* individual Cr adatom at the Cu(111) B-step with triangular microfacets: GGA-PBEsol energy at the lower step edge relative to the terrace -0.711 eV
* a single W adatom at a close-packed step of Ta(110): r²SCAN+rVV10 (remark: the program warned about an electronic state; the slab's magnetism may be an artefact) energy at the lower step edge relative to the terrace -1.315 eV
* individual Fe adatom at the Rh(111) B-step with triangular microfacets: r²SCAN+rVV10 (remark: the slab's magnetism may be an artefact) energy at the lower step edge relative to the terrace -0.790 eV
* one Hf adatom at the A step of Re(0001), the step with a square microfacet: r²SCAN+rVV10 energy at the lower step edge relative to the terrace -1.215 eV
* a single Ru adatom at an A step (with a square microfacet) of Os(0001): r²SCAN+rVV10 energy at the lower step edge relative to the terrace -1.478 eV
* individual Hf adatom at the Ru(0001) B-step with triangular microfacets: RPBE energy at the lower step edge relative to the terrace -0.628 eV
* a single Bi adatom at a B step (with a triangular microfacet) of Pt(111): GGA-PBEsol energy at the lower step edge relative to the terrace -0.529 eV
* Rh monomer at a close-packed step on Au(100): RPBE (remark: the adatom is metastable, as it's lower once it enters or rearranges the surface; functionals disagree on its spin) energy at the lower step edge relative to the terrace -0.145 eV
* individual Bi adatom at the Hf(0001) B-step with triangular microfacets: GGA-PBEsol energy at the lower step edge relative to the terrace -0.607 eV
* Au monomer at a close-packed step on Ir(100): r²SCAN+rVV10 energy at the lower step edge relative to the terrace -0.174 eV
* individual Rh adatom at the Pd(111) B-step with triangular microfacets: r²SCAN+rVV10 (remark: the adatom is metastable, as it's lower once it enters or rearranges the surface; the slab's magnetism may be an artefact) energy at the lower step edge relative to the terrace -1.015 eV
* individual Ag adatom at the Mg(0001) B-step with triangular microfacets: GGA-PBEsol (remark: the adatom is metastable, as it's lower once it enters or rearranges the surface) energy at the lower step edge relative to the terrace -0.721 eV
* Ni adatom at a close-packed step edge on Ni(100): r²SCAN+rVV10 energy at the lower step edge relative to the terrace -0.385 eV
* a single Nb adatom at a close-packed step of Ag(100): GGA-PBEsol (remark: the adatom is metastable, as it's lower once it enters or rearranges the surface) energy at the lower step edge relative to the terrace -0.602 eV
* single Al adatom at an Mg-substituted B-type step of Al(111), with every second edge atom replaced by Mg: GGA-PBEsol (remark: the added element's arrangement is assumed) energy at the lower step edge relative to the terrace -0.596 eV
* a single Au adatom at a B step (with a triangular microfacet) of Co(0001): r²SCAN+rVV10 energy at the lower step edge relative to the terrace -0.534 eV
* Hf monomer at a close-packed step on W(110): GGA-PBEsol energy at the lower step edge relative to the terrace -0.953 eV
* one Al adatom at the A step of Zr(0001), the step with a square microfacet: r²SCAN+rVV10 (remark: the slab's magnetism may be an artefact) energy at the lower step edge relative to the terrace -0.844 eV